{"formula": "Pt3Te3SeS2", "sg": "R3", "xc": "DFT (r2SCAN)", "remark": "doubtful: it includes the strain energy of another functional's geometry", "E_mix (ref. Pt3Se4S2 and Pt3Te4S2, both R3) [meV per atom]": 5.573}